First-principles data

[TASK on r2SCAN geometries] Tl-substituted ZnO (P63mc, Zn-site dopant fraction 6.25%, dopant concentration 2.6×10²¹ cm⁻³), periodic neutral impurities, r2SCAN lattice of the undoped host, spin-orbit coupling neglected (remark: not checked against measurements; its carriers are neither clearly free nor bound): mean energy of the minority-spin Tl s level in the conduction band (above the valence band edge) = 2.28 eV, bottom of the minority-spin Tl s level in the conduction band (above the valence band edge) = 1.23 eV, top of the minority-spin Tl s level in the conduction band (above the valence band edge) = 2.62 eV, filling of the minority-spin Tl s level in the conduction band = 17 %, share on Tl of the minority-spin Tl s level in the conduction band = 34 %